Calculated properties

r²SCAN+rVV10 run on amorphous SiO2 surface with 4.1 OH groups per nm², band of the antisymmetric Si-C stretch of CH3 bonded to Si (mixed with the skeletal bend at Si bonded to two C, Cl and O; one mode per cell) at the reacting site after the step O-H* + SiMe3Cl → O-SiMe2Cl* + CH4, 1.5 nm² cell (remark: such values missed their lab check in r2SCAN+rVV10; one small patch, and a learned potential made the glass; the product may have lower forms) finished: harmonic wavenumber = 815 cm-1, harmonic wavenumber with D in place of H = 733 cm-1
rev-vdW-DF2 run on (0001)-oriented β-Si3N4 with 6.0 NH2 and 6.0 NH surface species per nm², band of the rock of CH3 bonded to N (the higher in wavenumber of 2 such; 3 modes per cell) at the reacting site after the step N-H* + Hf(NMe2)4 → N-Hf(NMe2)3* + HNMe2, 1.5 nm² cell (remark: such values missed their lab check in r2SCAN+rVV10; the product may have lower forms) finished: harmonic wavenumber (intensity-weighted mean) = 1221 cm-1